Computed values

Sc₆Al₂O (space group #225), (111) face, 15.2 Å thin film by SevenNet-0 (machine-learned potential) -> surface energy 1.2 J/m²
Sn₂PbP₂Se₆ (space group #147) by TM (remark: doubtful: the cell isn't fully relaxed) -> electron effective mass 0.36 electron masses
ordered Cd₀.₅Hg₀.₅S (space group #33), P_S (site 2 of 2), 1 in every 16 substituted by r2SCAN+SOC (remark: doubtful: it includes the strain energy of another functional's geometry) -> substitution energy 2.0 eV
BaLa₂Cu (space group #164) by HISS -> density of states within about 0.4 eV of the Fermi level 1.516 states/eV per atom
Mn4AlZn3 (space group I4/mmm) by MACE-MPA-0 (machine-learned potential) -> bulk modulus 113 GPa
SrAu₂SiTe₃Se (space group #1) by DFT-PBEsol -> bulk modulus 26 GPa
CaCuSb (space group #194), (11-20) face, 6.6 Å thin film by DFT-r2SCAN -> mean distance to the nearest neighbour 2.697 Å, distance between the film's outermost nuclei 4.817 Å, shortest distance between two atoms 2.478 Å
LaSc₂Ga₂ (space group #139) by DFT-r2SCAN -> lattice constant a 4.439 Å, lattice constant c 12.29 Å